Simulation summary

## Ga at the fcc Al Σ9 (221)[1-10] symmetric tilt GB, one impurity atom per 0.96 nm²
r2SCAN results
remark: this method missed its lab check
segregation energy from a substitutional site in bulk Al (negative if bound) (most stable site): -0.22 eV